When SiGe:Be (F-43m, [Be] = 1.5×10²¹ cm⁻³, 6.25% of the Ge sublattice) (ordered-alloy model without spin-orbit coupling, periodic arrangement of neutral dopant atoms, undoped bulk r2SCAN cell dimensions) is calculated with TASK on r2SCAN geometries (remark: the same calculation in HSE06 missed its lab check), the computed doping-induced band gap change between the host-like band edges is -0.161 eV.
We ran HSE06 on r2SCAN geometries on Si3Ge:In (P-4m2, [In] = 3.8×10²⁰ cm⁻³, 3.12% of Ge sites) (ordered-alloy model without spin-orbit coupling, periodic arrangement of neutral dopant atoms, undoped bulk r2SCAN cell dimensions) (remark: this method missed its lab check) and found that its computed doping-induced band gap change between the host-like band edges is -0.130 eV.
When Si3Ge:Be (P-4m2, [Be] = 7.5×10²⁰ cm⁻³, 2.08% of Si sites) (ordered alloy host, neutral periodic dopants, site surrounded by 2 Si and 2 Ge, undoped r2SCAN lattice kept, Wyckoff site symmetry mm2, no SOC) is calculated with r2SCAN meta-GGA (remark: the same calculation in HSE06 missed its lab check; another form is close in energy, and other methods may prefer it), the computed doping-induced band gap change between the host-like band edges is -0.083 eV.
We ran TASK on r2SCAN geometries on the Ia-3 phase of In2O3 with tantalum incorporated at 1.56% of its indium sites (4.8×10²⁰ dopants per cm³) (neutral impurity under periodic boundary conditions, site surrounded by 6 O, site-symmetry group 2, cell held at the undoped r2SCAN lattice, without spin-orbit coupling) (remark: the same calculation in HSE06 missed its lab check; another form is close in energy, and other methods may prefer it) and found that its computed doping-induced band gap change between the host-like band edges is -0.011 eV.
We ran TASK on r2SCAN geometries on cubic BN (F-43m) doped with Ge on 1.56% of the N sites (1.3×10²¹ cm⁻³) (neutral impurities periodically arranged on sites of 3m symmetry, undoped crystal's r2SCAN cell dimensions, no spin-orbit interaction) (remark: not checked against measurements; another form is close in energy, and other methods may prefer it; other states lie between the host-like edges) and found that its computed doping-induced band gap change between the host-like band edges is 0.183 eV.
When Pmc2₁ MgZnO2 with an Ga-for-Mg substitution level of 3.12% (6.6×10²⁰ cm⁻³) (ordered-alloy model without spin-orbit coupling, periodic arrangement of neutral dopant atoms, undoped bulk r2SCAN cell dimensions) is calculated with TASK on r2SCAN geometries (remark: the same calculation in HSE06 missed its lab check), the computed doping-induced band gap change between the host-like band edges is -0.136 eV.
When the Ia-3 phase of In2O3 with manganese incorporated at 3.12% of its indium sites (9.5×10²⁰ dopants per cm³) (neutral impurity under periodic boundary conditions, site surrounded by 6 O, site-symmetry group 2, cell held at the undoped r2SCAN lattice, without spin-orbit coupling) is calculated with r2SCAN meta-GGA (remark: not checked against measurements; another form is close in energy, and other methods may prefer it; other states lie between the host-like edges), the computed doping-induced band gap change between the host-like band edges is 0.064 eV.
When Re-doped InGaZnO4 (R3m, 11.1% of Zn sites substituted, 1.4×10²¹ cm⁻³) (layer-segregated Ga–Zn crystal, periodic neutral dopants, host r2SCAN lattice, Wyckoff site symmetry 1, SOC off) is calculated with TASK on r2SCAN geometries (remark: the same calculation in HSE06 missed its lab check; another form is close in energy, and other methods may prefer it), the computed doping-induced band gap change between the host-like band edges is 0.134 eV.
When BAs:Te (F-43m, [Te] = 1.1×10²¹ cm⁻³, 3.12% of the As sublattice) (regularly spaced neutral dopants, constrained to the pristine r2SCAN cell, no SO coupling) is calculated with TASK on r2SCAN geometries (remark: the same calculation in HSE06 missed its lab check), the computed doping-induced band gap change between the host-like band edges is -0.053 eV.
When cubic SrTiO3 (Pm-3m) doped with Ce on 6.25% of the Ti sites (1.0×10²¹ cm⁻³) (regularly spaced neutral dopants, constrained to the pristine r2SCAN cell, no SO coupling) is calculated with r2SCAN meta-GGA (remark: the same calculation in HSE06 missed its lab check; forms that distort the whole host were lower), the computed doping-induced band gap change between the host-like band edges is 0.094 eV.
We ran HSE06 on r2SCAN+rVV10 geometries on HfS2 (P-3m1) with Cl on 2.08% of the S sites (6.2×10²⁰ cm⁻³) (bulk layered crystal, periodic array of neutral dopants, at the undoped r2SCAN+rVV10 lattice, no spin-orbit coupling) (remark: this method missed its lab check) and found that its computed doping-induced band gap change between the host-like band edges is 0.017 eV.
When 2H-MoTe2 (P63/mmc) with Nb on 4.17% of the Mo sites (5.4×10²⁰ cm⁻³) (bulk layered crystal, periodic array of neutral dopants, at the undoped r2SCAN+rVV10 lattice, no spin-orbit coupling) is calculated with r2SCAN on r2SCAN+rVV10 geometries (remark: the same calculation in HSE06 missed its lab check), the computed doping-induced band gap change between the host-like band edges is -0.022 eV.
We ran r2SCAN meta-GGA on BAs:Ge (F-43m, [Ge] = 1.1×10²¹ cm⁻³, 3.12% of the As sublattice) (regularly spaced neutral dopants, constrained to the pristine r2SCAN cell, no SO coupling) (remark: the same calculation in HSE06 missed its lab check) and found that its computed doping-induced band gap change between the host-like band edges is -0.067 eV.
When BP:C (F-43m, [C] = 1.3×10²¹ cm⁻³, 3.12% of the B sublattice) (regularly spaced neutral dopants, constrained to the pristine r2SCAN cell, no SO coupling) is calculated with LAK on r2SCAN geometries (remark: the same calculation in HSE06 missed its lab check), the computed doping-induced band gap change between the host-like band edges is -0.052 eV.
When BP:Mg (F-43m, [Mg] = 2.7×10²¹ cm⁻³, 6.25% of the B sublattice) (regularly spaced neutral dopants, constrained to the pristine r2SCAN cell, no SO coupling) is calculated with r2SCAN meta-GGA (remark: the same calculation in HSE06 missed its lab check), the computed doping-induced band gap change between the host-like band edges is -0.355 eV.
We ran HSE06 on r2SCAN geometries on BP:Sn (F-43m, [Sn] = 1.3×10²¹ cm⁻³, 3.12% of the B sublattice) (regularly spaced neutral dopants, constrained to the pristine r2SCAN cell, no SO coupling) (remark: this method missed its lab check) and found that its computed doping-induced band gap change between the host-like band edges is -0.181 eV.
We ran r2SCAN meta-GGA on rutile GeO2 (P42/mnm) with H on 3.12% of the O sites (2.2×10²¹ cm⁻³) (periodic array of neutral dopants, at the undoped r2SCAN lattice, no spin-orbit coupling) (remark: the same calculation in HSE06 missed its lab check; its carriers are neither clearly free nor bound) and found that its computed doping-induced band gap change between the host-like band edges is 0.445 eV.
When InGaZnO4 (R3m) with Y on 11.1% of the Ga sites (1.4×10²¹ cm⁻³) (crystal with Ga and Zn in separate layers, periodic array of neutral dopants, at the undoped r2SCAN lattice, no spin-orbit coupling) is calculated with TASK on r2SCAN geometries (remark: the same calculation in HSE06 missed its lab check), the computed doping-induced band gap change between the host-like band edges is 0.120 eV.
We ran HSE06 on r2SCAN geometries on α-phase Ga2O3 (space group R-3c) with 4.17% of the O atoms replaced by Cl (2.6×10²¹ cm⁻³) (regularly spaced neutral dopants, constrained to the pristine r2SCAN cell, no SO coupling) (remark: this method missed its lab check) and found that its computed doping-induced band gap change between the host-like band edges is -0.165 eV.
When α-phase Ga2O3 (space group R-3c) with 2.08% of the O atoms replaced by H (1.3×10²¹ cm⁻³) (regularly spaced neutral dopants, constrained to the pristine r2SCAN cell, no SO coupling) is calculated with r2SCAN meta-GGA (remark: the same calculation in HSE06 missed its lab check), the computed doping-induced band gap change between the host-like band edges is 0.189 eV.
We ran LAK on r2SCAN geometries on ZnSe (F-43m) at a substitutional Br doping level of 3.4×10²⁰ cm⁻³ (Se-site dopant fraction x = 1.56%) (regularly spaced neutral dopants, constrained to the pristine r2SCAN cell, no SO coupling) (remark: the same calculation in HSE06 missed its lab check) and found that its computed doping-induced band gap change between the host-like band edges is -0.017 eV.
We ran LAK on r2SCAN geometries on BP (F-43m) at a substitutional Sn doping level of 6.7×10²⁰ cm⁻³ (B-site dopant fraction x = 1.56%) (regularly spaced neutral dopants, constrained to the pristine r2SCAN cell, no SO coupling) (remark: the same calculation in HSE06 missed its lab check) and found that its computed doping-induced band gap change between the host-like band edges is -0.085 eV.
When GaSb (F-43m) with Si on 3.12% of the Sb sites (5.5×10²⁰ cm⁻³) (periodic array of neutral dopants, at the undoped r2SCAN+rVV10 lattice, no spin-orbit coupling) is calculated with r2SCAN meta-GGA (remark: the same calculation in HSE06 missed its lab check), the computed doping-induced band gap change between the host-like band edges is 0.000 eV.
We ran HSE06 on r2SCAN geometries on β-Ga2O3 (space group C2/m) doped with 1.6×10²¹ cm⁻³ Mn (4.17% substitution on the Ga sublattice) (neutral dopant in a periodic supercell, site coordinated by 6 O, undoped r2SCAN lattice parameters, Cs site symmetry, without SOC) (remark: not checked against measurements; another form is close in energy, and other methods may prefer it; other states lie between the host-like edges) and found that its computed doping-induced band gap change between the host-like band edges is 0.105 eV and its computed eigenvalue gap between occupied and empty bands of the doped system on the k-mesh used is 2.674 eV.
We ran r2SCAN meta-GGA on α-phase Ga2O3 (space group R-3c) with 6.25% of the Ga atoms replaced by Zr (2.6×10²¹ cm⁻³) (regularly spaced neutral dopants, constrained to the pristine r2SCAN cell, no SO coupling) (remark: the same calculation in HSE06 missed its lab check) and found that its computed doping-induced band gap change between the host-like band edges is 0.270 eV.
When AlAs:C (F-43m, [C] = 1.4×10²¹ cm⁻³, 6.25% of the As sublattice) (regularly spaced neutral dopants, constrained to the pristine r2SCAN cell, no SO coupling) is calculated with r2SCAN meta-GGA (remark: the same calculation in HSE06 missed its lab check), the computed doping-induced band gap change between the host-like band edges is -0.096 eV.
We ran r2SCAN meta-GGA on Zn2SnO4 (P4122) with Mo at 1.5×10²¹ cm⁻³ on 12.5% of Sn sites (regularly spaced neutral dopants, constrained to the pristine r2SCAN cell, no SO coupling) (remark: not checked against measurements; other states lie between the host-like edges) and found that its computed doping-induced band gap change between the host-like band edges is 0.169 eV.
When GaSb (F-43m) with Be on 3.12% of the Ga sites (5.5×10²⁰ cm⁻³) (periodic array of neutral dopants, at the undoped r2SCAN+rVV10 lattice, no spin-orbit coupling) is calculated with LAK on r2SCAN geometries (remark: the same calculation in HSE06 missed its lab check), the computed doping-induced band gap change between the host-like band edges is 0.025 eV.
We ran r2SCAN meta-GGA on SiGe:Be (F-43m, [Be] = 1.5×10²¹ cm⁻³, 6.25% of the Si sublattice) (ordered-alloy model without spin-orbit coupling, periodic arrangement of neutral dopant atoms, undoped bulk r2SCAN cell dimensions) (remark: the same calculation in HSE06 missed its lab check) and found that its computed doping-induced band gap change between the host-like band edges is -0.112 eV.
We ran TASK on r2SCAN geometries on Si3Ge (P-4m2) with Sb on 0.521% of the Si sites (1.9×10²⁰ cm⁻³) (ordered alloy, periodic array of neutral dopants, site beside 2 Si and 2 Ge, at the undoped r2SCAN lattice, site symmetry mm2, no spin-orbit coupling) (remark: the same calculation in HSE06 missed its lab check; another form is close in energy, and other methods may prefer it) and found that its computed doping-induced band gap change between the host-like band edges is -0.022 eV.
When V-doped InGaZnO4 (R3m, 11.1% of Ga sites substituted, 1.4×10²¹ cm⁻³) (host crystal with unmixed Ga and Zn layers at its undoped r2SCAN lattice constants, regularly spaced neutral dopants on sites with mirror symmetry only, without spin-orbit effects) is calculated with TASK on r2SCAN geometries (remark: not checked against measurements; another form is close in energy, and other methods may prefer it; other states lie between the host-like edges), the computed doping-induced band gap change between the host-like band edges is 0.082 eV.
When CdTe (F-43m) at a substitutional P doping level of 9.0×10²⁰ cm⁻³ (Te-site dopant fraction x = 6.25%) (neutral dopant repeated periodically, cell clamped at the dopant-free r2SCAN+rVV10 lattice, SO coupling ignored) is calculated with r2SCAN meta-GGA (remark: the same calculation in HSE06 missed its lab check), the computed doping-induced band gap change between the host-like band edges is -0.049 eV.